Computed values

HSE06 hybrid DFT gives the (0001) surface of rhombohedral elemental ruthenium (R-3m, No. 166) (10.7 Å slab) a vacuum work function of 5.07 eV. As measured, Ru (hcp, P63/mmc) has a work function of 5.4 eV (single crystal, (0001) face). GGA-PBEsol predicts that a neutral Sc vacancy (V_Sc) (site 2 of 2) in rhombohedral BiLiO6Sc2 (R3, No. 146) (pure-element reservoirs, 40-atom supercell) has a formation energy E_f of 12.95 eV. r²SCANh predicts that a Mo substitutional on Zn (Mo_Zn) (site 3 of 3) in tetragonal trizinc diphosphide (1 of 24 replaced) has a calculated maximum bandgap in the neighbourhood of the Fermi energy of 0.444 eV and a calculated energy of the lowest unoccupied state relative to the highest occupied state of 0.444 eV. Experimentally, undoped Zn3P2 (tetragonal, P42/nmc) has a band gap of 1.5 eV (direct). mBEEF predicts that a neutral Br vacancy in PdSe6Br2 (P-1) (27-atom cell) has a total spin magnetic moment of the cell of 0.999 Bohr magnetons and a maximum spin magnetic moment on a single atom of 0.517 Bohr magnetons. r2SCAN meta-GGA predicts that a neutral Nb vacancy in Sr3HfNb2O9 (P4/mmm) (30-atom cell, from the pure elements) has a formation energy E_f of 5.96 eV. vdW-DF2 gives the (11-20) surface of rhombohedral Ni3Pd (R-3m, No. 166) (5.1 Å slab) a net magnetic moment μ of 0.59 μB per atom. r2SCAN meta-GGA gives an Y substitutional on La (Y_La) (13-fold site) in trigonal CoLa6Te2 (P31m, No. 157) (1 of 18 replaced) a near-Fermi-level density of states (DOS, window half-width ≈ 0.4 eV) of 1.030 states/eV per atom. HSE06 hybrid DFT gives Ge substituting for P (site 3 of 3) in In2Al4P3As3 (P3m1) (1 in 12) a calculated maximum bandgap in the neighbourhood of the Fermi energy of 1.742 eV and a calculated energy of the lowest unoccupied state relative to the highest occupied state of 0.000 eV. HISS predicts that Ni4Au2Cu2Ag (Cm) (remark: doubtful: it includes the strain energy of another functional's geometry) has an enthalpy of mixing ΔH_mix from the C2/m end members Ni4Au2Ag3 and Ni4Au2Cu3 of 16.73 meV per atom. AM05 predicts that a thin film exposing the (001) face of F8Ni2Pt (~8 Å thick, indexed on the ordered crystal's axes, outermost F replaced by Cl) has a net magnetic moment μ of 0.36 μB per atom. SOGGA gives the (11-20) surface of hexagonal Au4BaLa (P6/mmm, No. 191) (7.1 Å slab) (remark: doubtful) a near-Fermi-level density of states (DOS, window half-width ≈ 0.2 eV) of 0.488 states/eV per atom. HSE06 hybrid DFT gives the (100) surface of orthorhombic FrH5Rb4 (Immm, No. 71) (8.5 Å slab) a calculated minimum vertical band gap of 3.184 eV. r2SCAN meta-GGA predicts that Na substituting for K (next to 3 Bi and 6 K) in RbK2Bi (P-6m2) (1 in 12) has a length of lattice vector a of 6.169 Å, a length of lattice vector c of 11.29 Å, an average bond length at the dopant site (9 nearest neighbors) of 3.728 Å and a relative variation of the volume per atom of -1.671 %. DFT-LDA gives neutral antisite In on the P sublattice (In_P) (site 1 of 2) in orthorhombic AsGa2In2P3 (Amm2, No. 38) (pure-element reservoirs, 32-atom supercell) (remark: doubtful: it includes the strain energy of another functional's geometry) a formation energy E_f of 2.07 eV. HSE06 hybrid DFT predicts that a Ge substitutional on Sn (Ge_Sn) in orthorhombic In2Sn2Sr3 (Immm, No. 71) (1 of 10 replaced) has a near-Fermi-level density of states (DOS, window half-width ≈ 0.4 eV) of 0.274 states/eV per atom. r2SCAN meta-GGA gives a neutral Pt vacancy (V_Pt) in cubic PtSbYb (F-43m, No. 216) (24-site supercell) an average outward displacement of the defect's nearest neighbors of -0.071 Å and a displacement d_max of the most displaced host atom of 0.248 Å. r2SCAN meta-GGA predicts that a neutral N self-interstitial (N_i) in tetragonal As3In4N (P-4m2, No. 115) (32-site supercell) has a displacement d_max of the most displaced host atom of 0.631 Å. DFT-LDA predicts that chalcopyrite cadmium silicon diarsenide has a V/N of 23.0 A^3/atom. r²SCAN+D4 predicts that a two-dimensional crystal of stage-2 lithiated graphite (C12Li) (thickness of 3 layers) has a near-Fermi-level density of states (DOS, window half-width ≈ 0.2 eV) of 0.133 states/eV per atom. HSE06 hybrid DFT gives an Au substitutional on Hg (Au_Hg) in hexagonal Hg3Y (P6_3/mmc, No. 194) (1 of 18 replaced) a ΔE_sub of -0.31 eV. r2SCAN meta-GGA gives a Fe substitutional on Sn (Fe_Sn) in stannite copper cadmium tin selenide (I-42m, No. 121) (1 of 4 replaced) a length of lattice vector a of 5.809 Å, a length of lattice vector c of 11.41 Å, an average bond length at the dopant site (4 nearest neighbors) of 2.403 Å and a relative variation of the volume per atom of -2.037 %. HSE06 hybrid DFT gives a two-dimensional crystal of Nb2RhS6 a vacuum work function of 6.30 eV. DFT-LDA predicts that the (100) surface of orthorhombic scandium digermanide (Cmcm, No. 63) (5.8 Å slab) has a vacuum work function of 4.20 eV. DFT-LDA predicts that a Zn substitutional on Ga (Zn_Ga) in cubic GaMg3Ni2 (Fd-3m, No. 227) (1 of 4 replaced) has a near-Fermi-level density of states (DOS, window half-width ≈ 0.4 eV) of 0.479 states/eV per atom. AM05 predicts that tetragonal Mn2Ti3Zr (P4/mmm, No. 123) has a V/N of 15.0 A^3/atom. GGA-PBEsol predicts that neutral antisite Pd on the Ga sublattice (Pd_Ga) in tetragonal GaMnPd2 (P4/mmm, No. 123) (32-site supercell) has an average outward displacement of the defect's nearest neighbors of 0.008 Å and a displacement d_max of the most displaced host atom of 0.093 Å. r2SCAN meta-GGA gives a neutral Mo vacancy (V_Mo) in tetragonal MoTa3 (P4/nmm, No. 129) (32-site supercell) an average outward displacement of the defect's nearest neighbors of -0.011 Å and a displacement d_max of the most displaced host atom of 0.029 Å. mBEEF predicts that neutral Li at an interstitial site (Li_i) in orthorhombic AlIn7P8 (Fmm2, No. 42) (pure-element reservoirs, 32-atom supercell) (remark: doubtful: it includes the strain energy of another functional's geometry) has a formation energy E_f of 0.29 eV. r2SCAN meta-GGA predicts that a neutral C interstitial in Pt2Cu3 (C2/m) (30-atom cell, Cu-rich) has a formation energy E_f of 2.23 eV. HSE06 hybrid DFT gives monoclinic Au3Zn8 (C2/m, No. 12) a V/N of 15.2 A^3/atom. HSEsol predicts that the (100) surface of tetragonal CsLiMgS2 (I-4m2, No. 119) (8.3 Å slab) has an ionization energy of 5.70 eV. PBE0 gives trigonal Ba3Fe2O9Ti (P-3m1, No. 164) a maximum spin magnetic moment on a single atom of 3.560 Bohr magnetons.